Calculated properties

We ran PET-MAD, in a cluster expansion on structures that the potential relaxed and DFT didn't on NaAl5Ge (P4/nmm) (pair: Al Ge) (remark: or higher) and found that its disordering temperature by a learned potential's cluster expansion is 4000 K and its temperature of full disorder by a learned potential's cluster expansion is 4000 K.

We ran PET-MAD, in a cluster expansion on structures that the potential relaxed and DFT didn't on tetragonal Ti2Au2Cd5 (I4/mmm) (pair: Au Cd) and found that its disordering temperature by a learned potential's cluster expansion is 2174 K, its share of antisites at 1000 K by a learned potential's cluster expansion is 6.3 % and its ordering energy by a learned potential's cluster expansion is 89 meV per atom.

We ran PET-MAD, in a cluster expansion on structures that the potential relaxed and DFT didn't on rhombohedral Sc4B3C (R-3m) (pair: B C) (remark: or higher) and found that its disordering temperature by a learned potential's cluster expansion is 4000 K and its temperature of full disorder by a learned potential's cluster expansion is 4000 K.

We ran PET-MAD, in a cluster expansion on structures that the potential relaxed and DFT didn't on Li2PdAu (I4/mmm) (pair: Au Pd) and found that its disordering temperature by a learned potential's cluster expansion is 430 K, its temperature of full disorder by a learned potential's cluster expansion is 460 K, its share of antisites at 1000 K by a learned potential's cluster expansion is 50 % and its ordering energy by a learned potential's cluster expansion is 20 meV per atom.

We ran PET-MAD, in a cluster expansion on structures that the potential relaxed and DFT didn't on tetragonal LuMgIn2 (P4/mmm) (pair: In Mg) and found that its disordering temperature by a learned potential's cluster expansion is 870 K, its temperature of full disorder by a learned potential's cluster expansion is 900 K, its share of antisites at 1000 K by a learned potential's cluster expansion is 66.7 % and its ordering energy by a learned potential's cluster expansion is 42 meV per atom.

When tetragonal Ti2NbSi (I-4) (pair: Nb Ti) is calculated with PET-MAD, in a cluster expansion on structures that the potential relaxed and DFT didn't, the disordering temperature by a learned potential's cluster expansion is 512 K, the temperature of full disorder by a learned potential's cluster expansion is 3173 K, the share of antisites at 1000 K by a learned potential's cluster expansion is 44.9 % and the ordering energy by a learned potential's cluster expansion is 22 meV per atom.